Compound, Space group, System, Functional, Remark, Result
amorphous indium gallium zinc oxide with an atomic ratio of In:Ga:Zn = 2:1:2, -, "In atom (bonded to 6 O; 3.83 Å from the defect) at interstitial H (charge -1; as H on metal; nearest metals In at 1.9 Å, In at 2.0 Å, Zn at 3.1 Å, Zn at 3.3 Å and Zn at 3.5 Å)", r2SCAN, "such values missed their lab check, which had only other elements; a learned potential made the glass; usually not the lowest form at this charge; includes a lasting rearrangement of the glass", quadrupole coupling C_Q of ¹¹⁵In 311 MHz; field-gradient asymmetry η 0.75
cubic Ta, #229, "stretched along [211], otherwise unconstrained", r2SCAN, -, "transverse strain (along [01-1], at 1% tensile strain) -0.4 %; transverse strain (along [01-1], at 2.5% tensile strain) -1.0 %; transverse strain (along [01-1], at 5% tensile strain) -1.9 %; transverse strain (along [01-1], at 7.5% tensile strain) -2.7 %; transverse strain (along [01-1], at 8.8% tensile strain) -3.5 %; transverse strain (along [01-1], at 10% tensile strain) -4.3 %"
gaseous MoF, -, name: molybdenum monofluoride, PBE0-D3(BJ)//ωB97X-D3(BJ), not checked against measurements, vertical ionization energy 8.11 eV; adiabatic ionization energy 8.05 eV; vertical electron affinity 0.64 eV
gas-phase ion-pair formation e⁻ + Si(O)HMe → SiHMe⁺ + O⁻ + e⁻, -, -, PBE0-D3(BJ)//ωB97X-D3(BJ), not checked against measurements, thermochemical threshold energy at 0 K 13.14 eV
clean (0001) face of Al2O3 in the alpha phase, -, "surface Al atom (bonded to 3 O, and to N of the adsorbate; 0.3 Å above the adsorbate-free surface's top heavy atom; one of 2 alike) beside intact adsorbed SiH(NMe2)3, at a coverage of 0.73/nm²", r²SCAN ΔSCF on r²SCAN+rVV10 geometries, "its lab check passed, but had no case like this", core-level Al 2p3/2 binding-energy shift (relative to the substrate's own line) -0.35 eV; initial-state part of the Al 2p3/2 shift (relative to the substrate's own line) -0.58 eV; final-state (screening) part of the Al 2p3/2 shift (relative to the substrate's own line) 0.23 eV
amorphous indium gallium zinc oxide with an atomic ratio of In:Ga:Zn = 1:1:2, -, "O atom (bonded to 2 In, 1 Ga and 1 Zn at 1.87 to 2.31 Å), quenched, defect-free, sample ID 6", LAK on r²SCAN geometries, such values missed their lab check; a learned potential made the glass, quadrupole coupling C_Q of ¹⁷O 3.05 MHz
amorphous indium zinc oxide with an atomic In:Zn ratio of 1:2, -, "O atom (bonded to 2 In and 2 Zn; 2.60 Å from the defect) at an O vacancy (charge +2; the missing O was bonded to 4 In; nearest metals In at 2.1 Å, In at 2.2 Å, In at 2.4 Å, In at 2.8 Å and Zn at 3.0 Å)", r2SCAN, such values missed their lab check; a learned potential made the glass; includes a lasting rearrangement of the glass, quadrupole coupling C_Q of ¹⁷O -3.51 MHz; field-gradient asymmetry η 0.63
gas-phase ligand exchange Si(CH3)3(N(CH3)2) + AlH3 → SiH(CH3)3 + AlH2(N(CH3)2), -, -, transition-state theory with Eckart tunneling on CCSD(T)//ωB97X-D3(BJ), "not checked against measurements; overstated, as the saddle lies below the reactants", "log10 of the rate constant in cm³ molecule⁻¹ s⁻¹ (100 °C, high-pressure limit) -13.8; log10 of the rate constant in cm³ molecule⁻¹ s⁻¹ (200 °C, high-pressure limit) -14.0; log10 of the rate constant in cm³ molecule⁻¹ s⁻¹ (300 °C, high-pressure limit) -14.1; log10 of the rate constant in cm³ molecule⁻¹ s⁻¹ (400 °C, high-pressure limit) -14.2"
fcc-Ir Σ13 symmetric tilt GB with boundary plane (510) and misorientation axis [001], -, -, r2SCAN, -, shortest Ir-Ir distance 2.33 Å
Si2H6* → 2 SiH3* on Cl-precovered Mo(110) (8.9 Cl/nm²), -, lateral cell area: 1.12 nm², RPBE//rev-vdW-DF2, "an adsorbed state may be short-lived; the layer rearranges into a higher form than its reference, and a lower one may exist; only an estimate, as no saddle converged; the reactant is unbound in this method, so this means little", activation barrier from the adsorbed reactant 2.51 eV
"H/Si(111) (1 ML, on-top sites)", -, "ordered monolayer of the alkene C12H7F17 (Si-H* + R-CH=CH2 → Si-CH2CH2R*, R = 1H,1H,2H,2H-perfluorodecyl), coverage 2.23 molecules nm⁻², 2 per surface cell", r²SCAN+rVV10 on rev-vdW-DF2 geometries, this kind of calculation missed its lab check; such changes were mostly too negative, "change in work function on coating (the step in the vacuum level, with no band bending) -0.10 eV"
low-density amorphous InGaZnO4 (4.75 g/cm³), -, "O atom (of a hydroxyl; neighbours Ga at 1.97 Å (which has 4 O), In at 2.24 Å (5 O), Zn at 2.31 Å (5 O); H at 0.966 Å; 0.97 Å from the defect) at interstitial H (charge +1; as a hydroxyl; nearest metals Ga at 2.4 Å, In at 2.6 Å, Zn at 2.8 Å, Ga at 3.2 Å and Zn at 3.3 Å)", LAK ΔSCF on r²SCAN geometries, "a learned potential made the glass; without the cell's charged background, about 0.2 eV higher per unit of positive charge", core-level O 1s binding-energy shift (relative to its element's mean in the defect-free film) 2.04 eV
low quartz (SiO2), -, "arsenic-hydrogen pair (As(Si)–H(i)), total magnetic moment 1 μB for q = -1 and 0 μB for q = -2, metastable configuration at q = -1", DD-r²SCAN, one charge is never the lowest (negative U); the pair isn't bound at some charges, mass-weighted displacement ΔQ between the charge states (-1/-2) 5.26 amu^½ Å; largest displacement of an atom between the charge states (-1/-2) 0.62 Å
the aqueous cleavage of the In-N bond of [In(OH)3-NH2]⁻ (a cluster model of InN in an alkali) by HF with H3O⁺, -, "3 further explicit waters, etchant at 1 mol/L, its parts already together, a path on which the metal first binds the new group", LC-ωPBE-D3(BJ)/SMD//B3LYP-D4, this method missed its lab check; includes the metal's uptake of water; the metal may hold too few waters, "Gibbs energy of the reactant complex relative to the separated reactants (25 °C) -166.7 kJ/mol; Gibbs energy of the first transition state relative to the separated reactants (In-F forms, 25 °C) -138.8 kJ/mol; Gibbs energy of the intermediate relative to the separated reactants (with the bond whole and a new group other than water on the metal, 25 °C) -172.4 kJ/mol; Gibbs energy of the second transition state relative to the separated reactants (In-N breaks, 25 °C) -123.1 kJ/mol; Gibbs energy of the product complex relative to the separated reactants (25 °C) -155.9 kJ/mol"
OH-terminated amorphous TiO2 (4.1 OH nm⁻²), -, "reaction O-H* + Ru(PhEt)(Et-chd) → O-Ru(PhEt)(Et-chd·H)* (Ru(PhEt)(Et-chd) = (1-ethyl-1,4-cyclohexadiene)(ethylbenzene)ruthenium), slab cell with a surface area of 1.46 nm²", HSE06-D3(BJ)//r²SCAN+rVV10, r2SCAN+rVV10 missed its lab check on barriers; a higher saddle may lie on the way; a lower path may exist; one patch of a glass that a learned potential made; the saddle covers only part of the step, transition-state energy (relative to the separated reactants) -0.85 eV
antipolar orthorhombic (Pbca) ZrO2 with Y on 6.25% of the cation sites and compensating vacancies on 1.56% of the O sites, -, "clamped to the polar phase's (111) plane at +2% biaxial strain, in its own lowest orientation, one quasi-random Zr30Y2O63 cell", PBEsol, not checked against measurements, energy relative to the polar Pca21 film -2.0 meV per formula unit
the reaction Ru(EtCp)2* + O* → Ru(cyclo[C(CH2CH3)CCHCHCH])(EtCp)* + OH* on Ru(10-15), -, -, RPBE//rev-vdW-DF2, this method puts whole depositions too far uphill, reaction energy (each species adsorbed separately) -2.03 eV
inward migration of oxygen at the Al/Ni-terminated (110) surface of NiAl, -, "most weakly bound atom of a 10.0 atoms/nm² O adlayer (7 per cell), the rest remaining adsorbed, from its most stable subsurface site within 2.15 Å of the surface to its most stable site at a depth of 2.15–4.3 Å", RPBE + harmonic transition-state theory on rescaled rev-vdW-DF2 geometries and vibrations, not checked against measurements, log10 of the rate constant in s⁻¹ (200 °C) -1.7; log10 of the rate constant in s⁻¹ (300 °C) 0.8; log10 of the rate constant in s⁻¹ (400 °C) 2.6
rutile TiO2 with 1 Al for Ti and 1 interstitial H in 8 formula units, -, "lowest arrangement found, (110) film clamped to the lattice of RuO2, space group P1, the ideal rutile cell's axes a ≤ b, single domain at 0 K and fixed strain", r²SCAN+rVV10 with PBEsol's Born charges and ε∞, "this method missed its lab check; a very soft mode makes the permittivity uncertain normal to the film; the cell is polar, so this may be a frozen ferroelectric's response; undoped rutile TiO2 comes out much too soft", lowest principal static permittivity 56.5; middle principal static permittivity 154; highest principal static permittivity 238
orthorhombic HfSi, #62, "hafnium interstitial (Hf(i)), with one silicon atom dislodged from its original site", PBEsol + defect scattering theory, "not checked against measurements; only the initial slope, as a whole at.% may add far less; less reliable, as a host atom has left its site; spin-orbit coupling would change it", residual resistivity in the dilute limit (averaged over directions) 123 μΩ cm per at.%
gas-phase reaction GeMe3(NiPr2) → GeHMe3 + iPrN=CMe2, -, -, ωB97M-V//PBE0-D3(BJ), not checked against measurements, reaction enthalpy at 298 K 70.7 kJ/mol; Gibbs energy of reaction at 298 K and 1 bar 13 kJ/mol; Gibbs energy of reaction at 500 K and 1 bar -26 kJ/mol; Gibbs energy of reaction at 700 K and 1 bar -64 kJ/mol
single C adatom on the Ag(111) surface, -, -, PBEsol, the same calculation in r2SCAN+rVV10 missed its lab check on barriers, hopping diffusion barrier in the easiest direction 0.193 eV
polar Pca2₁ HfO2 with cation-site fractions of 6.25% La and 6.25% Nb, -, "no applied stress, one quasirandom Hf28La2Nb2O64 supercell, single-domain homogeneous reversal, Pbcm-mediated, O crossing from one side of the cation planes to the other", PBEsol, the same calculation in r2SCAN+rVV10 missed its lab check; real films switch at far lower fields, intrinsic coercive field from the path's steepest slope (forward) 17.9 MV/cm; intrinsic coercive field from the path's steepest slope (backward) 16.9 MV/cm
Al(C2H5)2F(ads) → Al(C2H5)F(ads) + C2H5(ads) on Al3Ta(110) with Al termination, -, -, rev-vdW-DF2, this method puts whole depositions too far uphill, reaction energy (each species adsorbed separately) 0.23 eV
"V_O defect in amorphous In-Ga-Zn oxide, In/Ga/Zn = 2/1/3", -, realization no. 5 of the 162-atom cell, HISS, a learned potential made the glass; not checked against measurements, "transition level below conduction band (+2/0, between each charge's most stable site) -0.02 eV"
AlI2 adsorbed on the Al-terminated (110) surface of γ-TiAl, -, -, optB88-vdW//rev-vdW-DF2, the same calculation in rev-vdW-DF2 missed its lab check, "formation energy (against Al(s), HI(g) and H2(g)) -3.76 eV"
a Ge dangling bond (backed by two Si and one Ge) near the interface of SiO2 on relaxed Si0.75Ge0.25(001), -, "0.9 Å into the Si0.75Ge0.25 from interface 1, total charge 0, reaction: Ge• + H2 → Ge-H + H", r²SCAN+rVV10 + transition-state theory with a kT/h prefactor, "one path at one site in one model; the released atom ends up bonded, not free; an end point may not be fully relaxed; the same calculation in HSE06 missed its lab check", log10 of the zero-point-corrected forward rate per second (at 125 °C) -1.8; log10 of the zero-point-corrected forward rate per second (at 400 °C) 4.4; log10 of the zero-point-corrected reverse rate per second (at 125 °C) 7.8; log10 of the zero-point-corrected reverse rate per second (at 400 °C) 10.1
two-atom system of uncharged P and Zn in free space, -, "spin-polarized (unrestricted), lowest state found", scalar-relativistic r²SCAN, -, expectation value of S² (0.5 Å apart) 0.76; expectation value of S² (0.6 Å apart) 0.75; expectation value of S² (0.7 Å apart) 0.76; expectation value of S² (0.8 Å apart) 0.76; expectation value of S² (0.9 Å apart) 0.76; expectation value of S² (1 Å apart) 0.76
OH-terminated amorphous HfO2 (6.7 OH nm⁻²), -, "inhibitor layer of 1,2,4-triazole (bound by triazole + OH* → C2H2N3* + H2O), grafting density 0.8 molecules/nm², 1.19 nm² simulation cell", r²SCAN+rVV10, one patch of a glass that a learned potential made, fraction of the surface covered by the molecules' van der Waals spheres 0.15; diameter of the widest opening 9.2 Å; mean height of the molecules' top atoms above the surface 1.8 Å
amorphous indium gallium zinc oxide with an atomic ratio of In:Ga:Zn = 1:1:4, -, "Zn atom (bonded to 4 O; 3.26 Å from the defect) at interstitial H (charge -1; as a hydroxyl; nearest metals Zn at 2.2 Å, Zn at 2.7 Å, In at 2.7 Å, Zn at 2.7 Å and Zn at 2.8 Å)", HSE06 on r²SCAN geometries, "such values missed their lab check; a learned potential made the glass; it may ionize in a larger cell; metals trap two of the electrons, and in HSE06 such forms are almost never as stable as charge +1", quadrupole coupling C_Q of ⁶⁷Zn -11.2 MHz
the reaction cyclo[CH2CH2CH2CHCHCH]* → chd* + H* on W(110), -, "chd: 1,3-cyclohexadiene", harmonic transition-state theory on r²SCAN+rVV10//rev-vdW-DF2, the same calculation in rev-vdW-DF2 missed its lab check on barriers, "log10 of the forward rate constant in s⁻¹ (200 °C) 11.1; log10 of the forward rate constant in s⁻¹ (300 °C) 11.5; log10 of the forward rate constant in s⁻¹ (400 °C) 11.7; log10 of the backward rate constant in s⁻¹ (300 °C, per site at unit coverages) 5.0"
amorphous indium gallium zinc oxide with an atomic ratio of In:Ga:Zn = 5:1:3, -, "In atom (bonded to 6 O at 2.11 to 2.35 Å) (the highest in coupling of 3 such), quenched, defect-free, sample ID 1", r2SCAN, "such values missed their lab check, which had only other elements; a learned potential made the glass", quadrupole coupling C_Q of ¹¹⁵In 220 MHz; field-gradient asymmetry η 0.71